Computed values

Formula, Symmetry, System, Theory, Remark, Result
Mg3Y3Ir2Al intermetallic, "P31m, #157", "point defect Ag(Ir), 1 out of 6", DFT-HSE06, -, density of states within about 0.4 eV of the Fermi level 0.525 states/eV per atom
ZrPd3 intermetallic, "I4/mmm, #139", "neutral point defect V(Pd) (site 2 of 2), zirconium-rich, 32 atoms/cell", MACE-MPA-0 (machine-learned potential), -, formation energy 0.9 eV
MgO, Ibam, "S substituting for O (site 1 of 3), 1 in 24", DFT-r2SCAN, doubtful, substitution energy 4.6 eV
Pb3SSeTe(100) surface, "C2/m, #12", 13.0 Å slab, DFT-PBEsol, -, ionization potential 4.4 eV